Calculated properties

hybrid DFT (HSE06) gives a neutral copper antisite on the platinum site (Cu(Pt)) (site 3 of 3) in Cu₇Pt₅ in C2/m, No. 12 (36-atom host supercell) a density of states within about 0.4 eV of the Fermi level of 0.327 states/eV per atom.
HSEsol predicts that Cd substituting for Bi in PdSn6Bi2 in P31m (1 in 6) has a density of states within about 0.4 eV of the Fermi level of 0.374 states/eV per atom.
hybrid DFT (HSE06) gives a neutral niobium antisite on the hafnium site (Nb(Hf)) (site 2 of 2) in NbZrHf₂N₄ in Pmm2, No. 25 (32-atom host supercell) a density of states within about 0.4 eV of the Fermi level of 0.268 states/eV per atom.
hybrid DFT (HSE06) gives GaPdLaN in P4/nmm, No. 129 a density of states within about 0.4 eV of the Fermi level of 0.279 states/eV per atom.
BEEF-vdW gives Ru₁₂MoW₃ in Pmm2, No. 25 a density of states within about 0.4 eV of the Fermi level of 1.027 states/eV per atom.
r2SCAN+SOC predicts that tungsten at the ruthenium position (W(Ru)) in B2 RuTi (1 in every 16 substituted) has a density of states within about 0.4 eV of the Fermi level of 0.307 states/eV per atom.
OFR2 gives silicon at the gallium position (Si(Ga)) (5-fold site) in Ga₃NiPt₄La₂ in C222, No. 21 (1 in every 9 substituted) a density of states within about 0.4 eV of the Fermi level of 0.641 states/eV per atom.
r2SCAN+SOC predicts that gallium at the zinc position (Ga(Zn)) in ZnNi₃C in Pm-3m, No. 221 (1 in every 8 substituted) has a density of states within about 0.4 eV of the Fermi level of 0.650 states/eV per atom.
hybrid DFT (HSE06) gives oxygen at the nitrogen position (O(N)) (site 1 of 3) in Nb₆TaC₂N₅ in P-6m2, No. 187 (20% O-doped) a density of states within about 0.4 eV of the Fermi level of 0.200 states/eV per atom.
hybrid DFT (HSE06) predicts that silver at the gold position (Ag(Au)) (next to 6 Al and 3 Sc) in AlAuSc in P-62c, No. 190 (1 in every 12 substituted) (remark: doubtful: the cells may differ in a second way, such as a distortion that only some of them made, so their differences needn't come from the stated change) has a density of states within about 0.4 eV of the Fermi level of 0.213 states/eV per atom.
r2SCAN+rVV10 predicts that TiPd₃La₂Ge₄ in P-4m2, No. 115 has a density of states within about 0.4 eV of the Fermi level of 0.453 states/eV per atom.
DFT (r2SCAN) gives Al₄PtNiRu₂ in Cmmm, No. 65 a density of states within about 0.4 eV of the Fermi level of 0.211 states/eV per atom and an energy of mixing from RuPtAl2 and RuNiAl2 in the P4/mmm structure of -2.106 meV/atom.